Computed values

## Ti5NbC6 [C2/m, monoclinic]
DFT (r2SCAN) results
net magnetic moment μ: 0.00 μB/atom

## rock-salt MgTe
diffusion Monte Carlo on cohesion (with LDA's fixed nodes, against r²SCAN+rVV10) results
DMC correction to E_coh: -0.15 eV/atom